{"formula": "CuSe2Y", "sg": "P3m1, No. 156", "xc": "DFT-HSE06", "calculated E_g^dir [eV]": 2.53}